Compound  Symmetry  Case  Method  Computed band gap [eV]  experiment
CsLaCl4  R-3m, rhombohedral  pressure: 1.5 GPa  DFT-HSE06  6.06  -
Ga6AlSb7  Imm2, orthorhombic  +1% biaxial (001) strain at constant perpendicular cell length  DFT-r2SCAN  0.39  -
SiGe  P21/m, monoclinic  (001)-plane biaxial strain: +1.2%  B3LYP  1.61  Si0.5Ge0.5 (alloy, amorphous): optical gap 1.43 eV (film, hydrogenated a-Si,Ge:H, about 50 at.% Ge, magnetron sputtered, Tauc plot)
GaAl2P3  Cc, monoclinic  (010)-plane biaxial strain: +2.4%  HSE06@PBE  2.21  -
LiTaO3  Cmcm  -  DFT-PBEsol  3.64  LiTaO3 (R3c): band gap 4.7 eV
NbMn2Al  Fm-3m, cubic  spin polarization neglected  WC  0.00  -
Al2NP  P3m1, trigonal  (0001)-plane biaxial strain: -2%  PBEsol+D3(BJ)  0.00  -
Ba2PbTiO6  Fm-3m  -  DFT-r2SCAN  1.89  -
Cs6OCl4  R-3c  +2% biaxial strain in the (0001) plane, other dimensions held  HSE06@PBE  3.26  -
K2BiSbO6  R3, rhombohedral  (10-10)-plane biaxial strain: -4.5%  PBE0@PBE  3.58  -
ZnAl2P2I2  P1  -  DFT-HSE06  1.58  -
SrTi2SnS6  P4/mmm  at 4 GPa  DFT-PBEsol  0.00  -
monoclinic MnSb2S4  -  -  HSEsol  1.59  MnSb2S4 (phase not stated): band gap 1.0 eV (600 to 750 K, thermal gap, electrical conductivity)
Zn3CSe  R32, rhombohedral  -  HSE06@PBE  1.81  -
h-boron nitride  -  pressure: 3 GPa  GW (G0W0@PBE)  4.78  BN (hexagonal, P63/mmc) at ambient pressure: band gap 6.0 eV
Mg2MoN2Br  P-6m2  on the lattice of Mg2MoN2Cl  DFT (LDA)  0.00  -